Computed values

Formula & Space group & Functional & Result \\
\hline
Sr3Sn2As4 & P21/c & r2SCAN+rVV10 & electron occupation of the 5s subshell per tin atom 1.3; barycentre of the filled part of the Sn 5s band referenced to the valence band edge E_v -7.85 eV; electron occupation of the 5p subshell per tin atom 2.4; electron occupation of the 4s subshell per arsenic atom 1.7; barycentre of the filled part of the As 4s band referenced to the valence band edge E_v -10.05 eV; electron occupation of the 4p subshell per arsenic atom 4.3 \\
MoCo2Ir & Cmcm & r2SCAN meta-GGA & electron occupation of the 4d subshell per molybdenum atom 5.3; Mo 4d-band center vs. E_F (occupied states) -3.39 eV; electron occupation of the 3d subshell per cobalt atom 7.8; Co 3d-band center vs. E_F (occupied states) -2.35 eV; electron occupation of the 5d subshell per iridium atom 7.9; Ir 5d-band center vs. E_F (occupied states) -3.73 eV \\
Ce6Mg23As & Fm-3m & r2SCAN meta-GGA & electron occupation of the 5d subshell per cerium atom 2.8; Ce 5d-band center vs. E_F (occupied states) -1.35 eV; electron occupation of the 4f subshell per cerium atom 1.2; Ce 4f-band center vs. E_F (occupied states) -0.52 eV; electron occupation of the 4s subshell per arsenic atom 1.5; As 4s-band center vs. E_F (occupied states) -10.50 eV \\
Ag3NiF7 & C2/m & r2SCAN+U & electron occupation of the 4d subshell per silver atom 9.5; barycentre of the filled part of the Ag 4d band referenced to the valence band edge E_v -2.49 eV; electron occupation of the 3d subshell per nickel atom 8.1; barycentre of the filled part of the Ni 3d band referenced to the valence band edge E_v -2.68 eV; electron occupation of the 2p subshell per fluorine atom 5.7; barycentre of the filled part of the F 2p band referenced to the valence band edge E_v -3.88 eV \\
V2RhPt9 & P4/mmm & r2SCAN meta-GGA & electron occupation of the 3d subshell per vanadium atom 3.7; V 3d-band center vs. E_F (occupied states) -2.27 eV; electron occupation of the 4d subshell per rhodium atom 8.3; Rh 4d-band center vs. E_F (occupied states) -2.25 eV; electron occupation of the 5d subshell per platinum atom 8.9; Pt 5d-band center vs. E_F (occupied states) -3.84 eV \\
Ti5CuZn2 & I4/mmm & r2SCAN meta-GGA & electron occupation of the 3d subshell per titanium atom 3.1; Ti 3d-band center vs. E_F (occupied states) -1.37 eV; electron occupation of the 3d subshell per copper atom 9.6; Cu 3d-band center vs. E_F (occupied states) -3.20 eV; electron occupation of the 3d subshell per zinc atom 9.9; Zn 3d-band center vs. E_F (occupied states) -7.26 eV \\
C12H14Cl4N2O2U & P-1 & r2SCAN+rVV10 & electron occupation of the 3p subshell per chlorine atom 5.5; barycentre of the filled part of the Cl 3p band referenced to the valence band edge E_v -0.94 eV \\
Ba3PdIn2 & C2/c & r2SCAN meta-GGA & electron occupation of the 5p subshell per indium atom 2.9; In 5p-band center vs. E_F (occupied states) -1.30 eV \\
IrBrF2 & C2/m & r2SCAN+rVV10 & electron occupation of the 5d subshell per iridium atom 7.2; barycentre of the filled part of the Ir 5d band referenced to the valence band edge E_v -2.39 eV; electron occupation of the 4p subshell per bromine atom 5.0; barycentre of the filled part of the Br 4p band referenced to the valence band edge E_v -3.75 eV; electron occupation of the 2p subshell per fluorine atom 5.5; barycentre of the filled part of the F 2p band referenced to the valence band edge E_v -5.88 eV \\
PbHg4F10 & I4/m & r2SCAN meta-GGA & electron occupation of the 6s subshell per lead atom 1.9; barycentre of the filled part of the Pb 6s band referenced to the valence band edge E_v -4.13 eV; electron occupation of the 6p subshell per lead atom 0.7; barycentre of the filled part of the Pb 6p band referenced to the valence band edge E_v -3.41 eV; electron occupation of the 5d subshell per mercury atom 9.9; barycentre of the filled part of the Hg 5d band referenced to the valence band edge E_v -4.20 eV \\
LaCrSi2 & Cmcm & r2SCAN meta-GGA & electron occupation of the 5d subshell per lanthanum atom 2.3; La 5d-band center vs. E_F (occupied states) -2.61 eV; electron occupation of the 4f subshell per lanthanum atom 0.2; La 4f-band center vs. E_F (occupied states) -1.79 eV; electron occupation of the 3d subshell per chromium atom 5.0; Cr 3d-band center vs. E_F (occupied states) -2.08 eV \\
Rb2Pd3PtO6 & R-3m & r2SCAN meta-GGA & electron occupation of the 2p subshell per oxygen atom 4.9; barycentre of the filled part of the O 2p band referenced to the valence band edge E_v -4.63 eV \\
Rb3TcN3 & P21/c & r2SCAN meta-GGA & electron occupation of the 4p subshell per rubidium atom 6.0; barycentre of the filled part of the Rb 4p band referenced to the valence band edge E_v -12.12 eV; electron occupation of the 4d subshell per technetium atom 4.9; barycentre of the filled part of the Tc 4d band referenced to the valence band edge E_v -4.26 eV; electron occupation of the 2p subshell per nitrogen atom 4.2; barycentre of the filled part of the N 2p band referenced to the valence band edge E_v -2.74 eV \\
Zr2Ti3Al & P-62c & r2SCAN meta-GGA & electron occupation of the 4d subshell per zirconium atom 3.2; Zr 4d-band center vs. E_F (occupied states) -1.35 eV; electron occupation of the 3d subshell per titanium atom 2.9; Ti 3d-band center vs. E_F (occupied states) -1.09 eV; electron occupation of the 3p subshell per aluminum atom 2.6; Al 3p-band center vs. E_F (occupied states) -2.22 eV \\
PrNiGe & Pnma & r2SCAN meta-GGA & electron occupation of the 4p subshell per germanium atom 3.0; Ge 4p-band center vs. E_F (occupied states) -2.43 eV \\
LaMo6S8 & R-3 & r2SCAN meta-GGA & electron occupation of the 5d subshell per lanthanum atom 1.7; electron occupation of the 4f subshell per lanthanum atom 0.2; La 4f-band center vs. E_F (occupied states) -2.26 eV; electron occupation of the 4d subshell per molybdenum atom 5.2; Mo 4d-band center vs. E_F (occupied states) -2.60 eV; electron occupation of the 3p subshell per sulfur atom 4.5 \\
BaGa2I8 & C2/m & r2SCAN+rVV10 & electron occupation of the 5p subshell per barium atom 6.0; barycentre of the filled part of the Ba 5p band referenced to the valence band edge E_v -12.76 eV; electron occupation of the 4s subshell per gallium atom 1.1; barycentre of the filled part of the Ga 4s band referenced to the valence band edge E_v -6.80 eV; electron occupation of the 4p subshell per gallium atom 1.8; electron occupation of the 5p subshell per iodine atom 5.3 \\
La2MnAgN & P4/mmm & r2SCAN meta-GGA & electron occupation of the 4d subshell per silver atom 9.7; Ag 4d-band center vs. E_F (occupied states) -5.11 eV; electron occupation of the 2p subshell per nitrogen atom 4.1; N 2p-band center vs. E_F (occupied states) -3.97 eV \\
Cs2BaNpO5 & Immm & r2SCAN+U & electron occupation of the 5f subshell per neptunium atom 3.6; barycentre of the filled part of the Np 5f band referenced to the valence band edge E_v -1.17 eV; electron occupation of the 2p subshell per oxygen atom 4.8; barycentre of the filled part of the O 2p band referenced to the valence band edge E_v -1.78 eV \\
Pb2MoO5 & C2/m & r2SCAN meta-GGA & electron occupation of the 2p subshell per oxygen atom 4.8; barycentre of the filled part of the O 2p band referenced to the valence band edge E_v -2.63 eV \\
ScCo2CP & Cmcm & r2SCAN meta-GGA & electron occupation of the 3d subshell per scandium atom 1.9; electron occupation of the 3d subshell per cobalt atom 7.9; Co 3d-band center vs. E_F (occupied states) -2.76 eV; electron occupation of the 2p subshell per carbon atom 3.3; C 2p-band center vs. E_F (occupied states) -4.55 eV; electron occupation of the 3p subshell per phosphorus atom 3.7 \\
RbKCuCl4 & P21/m & r2SCAN+U+rVV10 & electron occupation of the 3p subshell per chlorine atom 5.7; barycentre of the filled part of the Cl 3p band referenced to the valence band edge E_v -1.46 eV \\
HfTaMoO6 & P-31c & r2SCAN+U & electron occupation of the 5d subshell per hafnium atom 1.7; barycentre of the filled part of the Hf 5d band referenced to the valence band edge E_v -4.33 eV; electron occupation of the 5d subshell per tantalum atom 2.3; barycentre of the filled part of the Ta 5d band referenced to the valence band edge E_v -4.78 eV; electron occupation of the 4d subshell per molybdenum atom 4.0; barycentre of the filled part of the Mo 4d band referenced to the valence band edge E_v -2.35 eV \\
C7H6O2 & P21/c & r2SCAN+rVV10 & electron occupation of the 2p subshell per carbon atom 2.7; barycentre of the filled part of the C 2p band referenced to the valence band edge E_v -4.77 eV; electron occupation of the 1s subshell per hydrogen atom 0.7; barycentre of the filled part of the H 1s band referenced to the valence band edge E_v -5.90 eV; electron occupation of the 2p subshell per oxygen atom 4.6; barycentre of the filled part of the O 2p band referenced to the valence band edge E_v -4.16 eV \\
ScTiIrGa & P4mm & r2SCAN meta-GGA & electron occupation of the 3d subshell per scandium atom 1.9; Sc 3d-band center vs. E_F (occupied states) -2.54 eV; electron occupation of the 3d subshell per titanium atom 2.9; Ti 3d-band center vs. E_F (occupied states) -2.72 eV; electron occupation of the 5d subshell per iridium atom 8.0; Ir 5d-band center vs. E_F (occupied states) -3.59 eV \\
CaMgPdGe2 & I-4m2 & r2SCAN meta-GGA & electron occupation of the 4d subshell per palladium atom 9.4; Pd 4d-band center vs. E_F (occupied states) -3.10 eV; electron occupation of the 4s subshell per germanium atom 1.5; Ge 4s-band center vs. E_F (occupied states) -8.71 eV; electron occupation of the 4p subshell per germanium atom 3.6; Ge 4p-band center vs. E_F (occupied states) -2.60 eV \\
Ce2RhN3 & Immm & r2SCAN meta-GGA & electron occupation of the 2p subshell per nitrogen atom 3.9; N 2p-band center vs. E_F (occupied states) -3.53 eV \\
CaLa2Sn & P4/mmm & r2SCAN meta-GGA & electron occupation of the 5d subshell per lanthanum atom 2.5; La 5d-band center vs. E_F (occupied states) -1.26 eV; electron occupation of the 4f subshell per lanthanum atom 0.1; La 4f-band center vs. E_F (occupied states) -0.95 eV; electron occupation of the 5s subshell per tin atom 1.4; Sn 5s-band center vs. E_F (occupied states) -7.17 eV \\
MnRhPdSn & I-4m2 & r2SCAN meta-GGA & electron occupation of the 5s subshell per tin atom 1.4; Sn 5s-band center vs. E_F (occupied states) -8.70 eV; electron occupation of the 5p subshell per tin atom 2.9; Sn 5p-band center vs. E_F (occupied states) -4.25 eV \\
InSnF7 & P21/c & r2SCAN meta-GGA & electron occupation of the 5p subshell per tin atom 0.7; barycentre of the filled part of the Sn 5p band referenced to the valence band edge E_v -3.10 eV; electron occupation of the 2p subshell per fluorine atom 5.6; barycentre of the filled part of the F 2p band referenced to the valence band edge E_v -1.46 eV \\
CsNaThBr6 & P-31c & r2SCAN+rVV10 & electron occupation of the 5p subshell per cesium atom 6.0; barycentre of the filled part of the Cs 5p band referenced to the valence band edge E_v -6.11 eV; electron occupation of the 6d subshell per thorium atom 2.1; electron occupation of the 5f subshell per thorium atom 0.6; barycentre of the filled part of the Th 5f band referenced to the valence band edge E_v -0.52 eV; electron occupation of the 4p subshell per bromine atom 5.5 \\
Sc2CoAl3 & P63/mmc & r2SCAN meta-GGA & electron occupation of the 3d subshell per scandium atom 1.8; Sc 3d-band center vs. E_F (occupied states) -1.67 eV; electron occupation of the 3d subshell per cobalt atom 8.0; Co 3d-band center vs. E_F (occupied states) -1.63 eV; electron occupation of the 3p subshell per aluminum atom 2.5; Al 3p-band center vs. E_F (occupied states) -3.13 eV \\